DFT results

Compound & Symmetry & Case & Functional & Remark & Result \\
\hline
ordered Hf$_{0.5}$Zr$_{0.5}$O$_2$ & Pc & substitutional Ga on the Hf site neighboring substitutional Ti on the Hf site (GaHf–TiHf), polar orthorhombic phase, Hf and Zr in alternate (001) planes, charge -1, atom: Ti with 7 O at 1.80 to 2.46 Å, part of the defect & DFT-r2SCAN & - & Bader charge of Ti (ground state) 2.31 e \\
clean TiN(100) slab & - & surface Ti atom (bonded to 5 N, and to Al of the adsorbate; 0.1 Å below the adsorbate-free surface's top heavy atom) beside the adsorbed product of the step AlCl3 → AlCl2* + Cl*, at a coverage of 0.86/nm² & r2SCAN on r2SCAN+rVV10 geometries & the product may have lower forms & Bader charge of Ti (ground state) 1.64 e; Bader charge of Ti (with the core hole, counting its charge) 1.24 e \\
RuSi & Pm-3m & vacancy-assisted Ti migration, substituting for Ru, as a complex with a vacant Ru site & DFT-r2SCAN & - & Bader charge of Ti (in the lowest state) 1.21 e; magnetic moment of Ti (in the lowest state) 0.94 μB; relaxation volume (in the lowest state) -1.5 Å³; shortest Ti-Si distance (in the lowest state) 2.55 Å; shortest Ti-Ru distance (in the lowest state) 2.89 Å \\
m-ZrO$_2$ & - & substitutional Sr on the Zr site neighboring substitutional Ti on the Zr site (SrZr–TiZr), charge -2, atom: Ti with 6 O at 1.78 to 2.19 Å, part of the defect & DFT-r2SCAN & - & Bader charge of Ti (ground state) 2.29 e \\
ZrB2 & P6/mmm & Ti migration by the vacancy mechanism, on Zr's site, paired with a vacancy of Zr & DFT-r2SCAN & - & Bader charge of Ti (in the lowest state) 1.53 e; magnetic moment of Ti (in the lowest state) 0 μB; relaxation volume (in the lowest state) -8.3 Å³; shortest Ti-B distance (in the lowest state) 2.50 Å; shortest Ti-Zr distance (in the lowest state) 3.15 Å \\
bare (001) surface of C54-TiSi$_2$ & - & surface Ti atom (bonded to 7 Si, and to N of the adsorbate; 0.2 Å above the adsorbate-free surface's top heavy atom) beside reacted HfCp(NMe2)3 (split into C6H18HfN3 (on Si and Ti) and C5H5 (on Ti)), at a coverage of 0.64/nm² & r2SCAN on r2SCAN+rVV10 geometries & the thin slab distorts; the surface is metastable, as it has a lower form; other products may be lower & Bader charge of Ti (ground state) 1.36 e; Bader charge of Ti (with the core hole, counting its charge) 0.96 e \\
single Ti adatom on suspended single-layer 1H-MoS$_2$ containing one S vacancy in its upper face, at 2% biaxial tension & - & at its adsorption site for approach from above & r2SCAN+rVV10 & - & Bader charge of Ti 1.19 e; Hirshfeld moment of Ti 0.00 μB; net spin moment 0.0 μB; shortest Ti-Mo distance 2.54 Å; shortest Ti-S distance 2.67 Å \\
bare TiO$_2$ anatase (101) surface & - & Ti atom (bonded to 4 Cl, and to 2 O of the surface) of intact adsorbed TiCl4, at a coverage of 0.86/nm² & r2SCAN on r2SCAN+rVV10 geometries & - & Bader charge of Ti (ground state) 2.15 e; Bader charge of Ti (with the core hole, counting its charge) 1.89 e; adsorbate's gain of Bader electrons with the core hole (which overstates the charge transfer) 0.58 \\
pristine β-Ga$_2$O$_3$(010) & - & Ti atom (in Cl3Ti; bonded to 3 Cl, and to 2 O of the surface) of the adsorbed product of the step TiCl4 → TiCl3* + Cl*, at a coverage of 0.73/nm² & r2SCAN on r2SCAN+rVV10 geometries & the surface is metastable, as it has a lower form; the product may have lower forms & Bader charge of Ti (ground state) 2.12 e \\
Ti_i in amorphous Ti$_{38}$B$_{25}$N$_{37}$ & - & seeded in the largest open-volume sites and relaxed, site-averaged & DFT-r2SCAN & a learned potential made the glass & Bader charge of Ti (at rest) 1.58 e; Bader volume of Ti (at rest) 9.2 Å³; magnetic moment of Ti (at rest) 0 μB; distance from Ti to its nearest atom (at rest) 2.02 Å \\